First-principles data

PBEsol on HSE06 geometries predicts that a complex of a Si-for-B substitution and a B monovacancy in h-BN (at the measured lattice, charge -3, spin 1/2, about C1 symmetry, nucleus: B with 3 N at 1.42 to 1.47 Å, 3.23 Å from the atom with the most spin) has a ¹¹B isotropic HFCC of -0.10 MHz, a b(¹¹B) (A∥ = a + 2b) of 1.17 MHz, a ¹¹B nuclear quadrupole coupling eQV_zz/h of 3.28 MHz and an atomic spin population (Voronoi partitioning) of 0.044 electrons.